Calculated properties

[r²SCAN+rVV10] bare Mo(110) slab, surface Mo atom (bonded to 10 Mo, and to Cl of the adsorbate; level with the adsorbate-free surface's top heavy atom; one of 7 alike) beside reacted Si(nPr)Cl3 (split into C3H7Si (on Mo) and 3 × Cl (on Mo)), surface concentration Γ = 0.89 nm⁻² (remark: other products may be lower): shortest Mo–Mo bond length = 2.63 Å, max. Mo-Mo bond distance = 3.18 Å, substrate–adsorbate bond distance d(Mo–Cl) = 2.59 Å